DFT results

| Formula | Space group | System | Functional | Remark | Result |
|---|---|---|---|---|---|
| amorphous In-Ga-Zn oxide (In:Ga:Zn = 5:1:6) | - | O atom (of a hydroxyl; neighbours In at 2.26 Å (which has 6 O), In at 2.37 Å (6 O), In at 2.39 Å (5 O); H at 0.973 Å; 0.97 Å from the defect) at interstitial H (charge -1; as a hydroxyl; nearest metals Zn at 2.6 Å, In at 2.7 Å, Ga at 2.8 Å, In at 2.9 Å and In at 2.9 Å) | r2SCAN meta-GGA | not checked against measurements; a learned potential made the glass; it may ionize in a larger cell; metals trap two of the electrons, and in HSE06 such forms are almost never as stable as charge +1; without the cell's charged background, about 0.2 eV higher per unit of positive charge; with the core hole its sign may differ | initial-state O 1s binding-energy shift (relative to its element's mean in the defect-free film) 0.28 eV; initial-state O 1s binding-energy shift (relative to the same atom without the defect) 0.51 eV |
| AlN | - | Mo substitutional on Al, M_tot = 4 μ_B at q = -1, M_tot = 5 μ_B at q = -2 | HSE06 hybrid DFT | such energies were too low in their lab check | vertical photoionization energy (electron release from charge -2) 1.41 eV; vertical emission energy if radiative (hole capture at charge -2) 4.18 eV |
| an O vacancy near the interface of amorphous SiO2 on monolayer MoS2 | - | 4.5 Å into the amorphous SiO2 from interface 1, total charge 0, reaction: Si-Si + a free H atom → Si• + H-Si, or a bridge of H | LC-ωPBE | one path at one site in one model; may include a change elsewhere in the stack; not checked against measurements | energy of the transition state relative to the neutral site alone and a free H atom 0.14 eV; energy of the final state relative to the neutral site alone and a free H atom -0.66 eV |
| amorphous In-Ga-Zn oxide (In:Ga:Zn = 3:2:1) | - | Ga atom (bonded to 5 O; 2.94 Å from the defect) at interstitial H (charge -1; as H on metal; nearest metals In at 1.9 Å, In at 2.2 Å, In at 2.7 Å, In at 2.8 Å and Ga at 2.9 Å) | HSE06 on r2SCAN geometries | such values missed their lab check; a learned potential made the glass; usually not the lowest form at this charge | quadrupole coupling C_Q of ⁷¹Ga 15.0 MHz |
| gas-phase abstraction Ru(C2H5)Cp(CO)2 + O → Ru(CH3CH)Cp(CO)2 + OH | - | - | PBE0-D3(BJ)//ωB97X-D3(BJ) | the same calculation in ωB97M-V missed its lab check on transition metals' reaction enthalpies | reaction enthalpy at 298 K -34.5 kJ/mol |
| aqueous cleavage of the Si-O bond of Si(OH)3-OGe(OH)3 (a cluster model of SiGe's oxide) by HF2⁻ with NH4⁺ | - | reactants plus 3 explicit H2O, preformed etchant complex conc. 1 M, associative mechanism | B3LYP-D4/C-PCM | this method missed its lab check | Gibbs energy rise at 25 °C (between the two points that set ωB97M-V's barrier) 55.8 kJ/mol |
| α-Al2O3 | R-3c, #167 | Zr–Hf defect pair (Zr_Al–Hf_Al), charge state -2 | r2SCAN meta-GGA | such values missed their lab check | initial-state O 1s binding-energy shift from the perfect crystal (one atom 3.3 Å from the defect's centre, the lower in value of 2 sorts there) -1.28 eV; initial-state O 1s binding-energy shift from the perfect crystal (one atom 3.3 Å from the defect's centre, the higher in value of 2 sorts there) -1.07 eV; initial-state O 1s binding-energy shift from the perfect crystal (one atom 4.7 Å from the defect's centre) -1.22 eV |
| OsAl | Pm-3m, #221 | La substitutional on Al, rich limits from the elemental reference phases or the onset of spontaneous vacancy formation, neglecting secondary compound phases | optB86b-vdW on r2SCAN geometries | not checked against measurements | solution energy (Os-rich, La from bulk La) 2.89 eV; solution energy (Al-rich, La from bulk La) 3.63 eV |
| Al(CH3)Cl adsorbed on C-precovered (9.3 nm⁻²) Al-terminated Al3Ta(110) | - | periodic surface cell of 1.4 square nanometres | optB88-vdW//rev-vdW-DF2 | the same calculation in rev-vdW-DF2 missed its lab check on clean surfaces; the surface itself rearranges; the layer rearranges into a higher form than its reference, and a lower one may exist; an adsorbed state may be short-lived; the layer has a lower arrangement that the search missed; the search may have missed a lower arrangement of the layer; may include a further rebuilding of the surface | formation energy (against Al(s), CH4(g), HCl(g) and H2(g)) -2.67 eV |
| gas-phase abstraction Rh(EtCp)(chd) + CH3 → Rh(cyclo[C(CH2CH2)CHCHCHCH])(chd) + CH4 | - | chd: 1,3-cyclohexadiene | ωB97X-D3(BJ) | - | activation entropy at 298 K and 1 bar (from separated reactants, doublet path) -143.8 J/(mol K); zero-point contribution to the activation enthalpy (from separated reactants, doublet path) -3.0 kJ/mol |
| LiNbO3 | R3c, #161 | cleavage along the (10-10) plane, LiNbO3-type, cut at an interlayer spacing of 1.13 Å, symmetric O termination | PBEsol on rescaled r2SCAN geometries | not checked against measurements; a lower magnetic state may have been missed; a lower structure may be missing; may depend on the slab's thickness | relaxed work of separation (both faces together, in the 1×1 cell) 2.21 J/m² |
| bare ZrN(100) | - | ordered monolayer of the carboxylic acid C7H6O2 (R-COOH → RCOO* + ½ H2, R = phenyl), 4.77 molecules per nm², 2 per cell | rev-vdW-DF2 | this kind of calculation missed its lab check; such tilts were far too large | mean tilt of the tails from the surface normal 0.0 degrees |